Computed values

Calculations on the 180° domain wall on the (11-20) plane in wurtzite BeO (armchair IDB, ε11 = ε22 = +2% (3 = polar axis)) with r2SCAN+rVV10 yield a mean bond length of Be (inside a domain) of 1.661 Å, a mean bond length of Be (at the wall) of 1.655 Å and a mean bond length of Be (at the moving wall's transition state) of 1.650 Å. Calculations on the reaction Mo(NtBu)2(NMe2)2 → C12H29MoN4* + H* (by C-H scission; Mo(NtBu)2(NMe2)2 = bis(tert-butylimido)bis(dimethylamido)molybdenum) on clean Pt(111) (1.07 nm² slab cell, gas phase at 10 Pa) with transition-state theory on optB88-vdW//r2SCAN+rVV10 (remark: r2SCAN+rVV10 missed its lab check on sticking probabilities; its electronic state is in doubt; with estimated vibrations) yield a Arrhenius activation energy of the reaction from the adsorbed state (250 °C) of 0.72 eV, a log10 of the rate constant of the reaction from the adsorbed state in s⁻¹ (250 °C) of 6.1, a log10 of the reverse rate constant in s⁻¹ (250 °C) of 2.0 and a log10 of the reaction probability per collision (250 °C) of 0.0. Calculations on the reaction BuCN → C5H8N* + H* (by C-H scission; BuCN = pentanenitrile) on clean Cu(111) (supercell area of 0.88 nm²) with r2SCAN+rVV10 (remark: this method missed its lab check on barriers) yield an activation barrier (from the adsorbed state) of 1.23 eV and a transition-state energy (relative to the separated reactants) of 0.29 eV. With r2SCAN+rVV10, we obtain for hydroxylated monoclinic HfO2(001) with 7.6 μ-OH per nm², after adsorbing 5.7 HF/nm² (cell area 1.05 nm²) (remark: a rebuilt layer, which a real surface needn't reach; from a provisional projection) a mean H-O ICOHP (added H bonded to 1 O) of -9.21 eV and a mean H-O bond order ICOBI (added H bonded to 1 O) of 0.74.